When the Cl_O-Ca_Al associate in α-Al2O3 [R-3c] (+1 charge state, S = 1/2, symmetry close to C1) is calculated with r2SCAN on HSE06 geometries, the net unpaired spin on all aluminum atoms combined is -0.01 electrons, the net unpaired spin on all calcium atoms combined is 0.02 electrons, the net unpaired spin on all chlorine atoms combined is 0.00 electrons and the net unpaired spin on all oxygen atoms combined is 0.99 electrons.
When the Si_Al-Ge_Al associate in AlN (aluminum nitride) (+1 charge state, S = 1/2, symmetry close to Cs) is calculated with DD-PBE0 on HSE06 geometries (remark: this charge is never the stable one), the net unpaired spin on all aluminum atoms combined is 0.10 electrons, the net unpaired spin on all germanium atoms combined is 0.31 electrons, the net unpaired spin on all nitrogen atoms combined is 0.57 electrons and the net unpaired spin on all silicon atoms combined is 0.02 electrons.